DFT results

With DFT (PBEsol), we obtain for NbRu2Al in Fm-3m (remark: without LO-TO splitting) a highest zone-center phonon of 307 cm⁻¹. With r2SCAN+D3(BJ), we obtain for Nb3VO10 in #6 a formation energy of -2.75 eV per atom.